At the G0W0 with spin-orbit coupling level, Tl3TaSe4 (I-43m, no. 217) shows a calculated E_g of 2.76 eV.